Sn2Pt2S7Se in Cm, sheet, 2 layers / optB88-vdW (remark: doubtful) / electron affinity 5.2 eV
L12 Fe3Ni(111) slab in No. 221, 6.2-Å-thick slab / PBEsol (remark: doubtful: it includes the strain energy of another functional's geometry) / surface energy 2.5 J/m²
monoclinic H4MnO2BrCl in No. 8 / LDA (remark: doubtful: it includes the strain energy of another functional's geometry) / formation energy -1.1 eV per atom
trigonal Al6CoNi2 in No. 162 / AM05 (remark: doubtful: it includes the strain energy of another functional's geometry) / formation energy -0.3 eV per atom